crystal, space group, case, theory, remark, "change in the relaxed work of separation per Ir atom (its segregation energy from the crystal to the new surface, negative if it embrittles) [eV]", relative change in the relaxed work of separation (from the pure crystal's) [%], relaxed work of separation (both faces together) [J/m²]
moly disilicide, I4/mmm, "cleavage through a sheet of Ir on Mo sites in the (001) plane, C11b, Ir areal density 2.44 atoms/nm², i.e. 1 per 4 primitive cells of the cleavage plane, no net charge, cleavage between layers separated by 1.33 Å, symmetric Si termination", r2SCAN, not checked against measurements, -1.50, -11.9, 4.34